Simulation summary

SrZrSe3 (P63/mmc), at 0.5 GPa / PBEsol / V/N: 26.0 Å3/atom